Simulation summary

Task: estimate the r2SCAN+U result for Li$_2$Co$_2$(SO$_4$)$_3$ (#5).
Answer: D$_{calc}$ 2.80 g cm⁻³ and signed distance to the hull of all other phases (positive above) 48 meV atom⁻¹

Task: estimate the DFT-r2SCAN result for Li$_3$La$_3$HgTl$_2$ (#189).
Answer: D$_{calc}$ 6.99 g cm⁻³, signed distance to the hull of all other phases (positive above) 24 meV atom⁻¹, E$_{coh}$ 2.75 eV per atom and density of states at the Fermi energy 0.97 per eV per atom

Task: estimate the DFT-PBE result for double perovskite Gd$_2$ZnTiO$_6$.
Answer: D$_{calc}$ 7.28 g cm⁻³, signed distance to the hull of all other phases (positive above) 52 meV atom⁻¹ and E$_{coh}$ 6.19 eV per atom

Q: What does r2SCAN+rVV10 give for CsSn$_2$Br$_5$ (#140)?
A: The D$_{calc}$ is 4.73 g cm⁻³, the signed distance to the hull of all other phases (positive above) is -21 meV atom⁻¹ and the E$_{coh}$ is 3.07 eV per atom.

Task: estimate the r2SCAN+U result for AuVF$_7$ (#1).
Answer: D$_{calc}$ 4.67 g cm⁻³ and signed distance to the hull of all other phases (positive above) 50 meV atom⁻¹

Task: estimate the DFT-r2SCAN result for Cs$_2$TlCuF$_6$ (#225).
Answer: D$_{calc}$ 5.85 g cm⁻³, signed distance to the hull of all other phases (positive above) 26 meV atom⁻¹ and E$_{coh}$ 3.64 eV per atom

Q: What does DFT-r2SCAN give for AgCrTiS$_4$ (#24)?
A: The D$_{calc}$ is 4.14 g cm⁻³, the signed distance to the hull of all other phases (positive above) is 4 meV atom⁻¹ and the E$_{coh}$ is 4.33 eV per atom.

Task: estimate the DFT-r2SCAN result for Li$_2$SiO$_3$ (lithium metasilicate) (#9).
Answer: D$_{calc}$ 2.55 g cm⁻³, signed distance to the hull of all other phases (positive above) 37 meV atom⁻¹ and E$_{coh}$ 5.42 eV per atom
When Li2SiO3 (Cmc21) is measured, the density is 2.52 g/cm³.

Task: estimate the DFT-PBE result for Os2Be (I4/mmm).
Answer: D$_{calc}$ 17.80 g cm⁻³, signed distance to the hull of all other phases (positive above) 14 meV atom⁻¹, E$_{coh}$ 6.96 eV per atom and density of states at the Fermi energy 0.61 per eV per atom

Task: estimate the DFT-r2SCAN result for Ba$_2$Zn$_{15}$Al$_2$ (#166).
Answer: D$_{calc}$ 6.53 g cm⁻³, signed distance to the hull of all other phases (positive above) 60 meV atom⁻¹, E$_{coh}$ 1.93 eV per atom and density of states at the Fermi energy 0.19 per eV per atom

Task: estimate the DFT-r2SCAN result for Ni3Al6Si (R-3m) (no spin).
Answer: D$_{calc}$ 4.33 g cm⁻³, E$_{coh}$ 4.47 eV per atom and density of states at the Fermi energy 0.21 per eV per atom

Q: What does r2SCAN+rVV10 give for Pt$_2$Au$_2$S$_3$ (#141)?
A: The D$_{calc}$ is 10.03 g cm⁻³, the signed distance to the hull of all other phases (positive above) is 39 meV atom⁻¹ and the E$_{coh}$ is 4.46 eV per atom.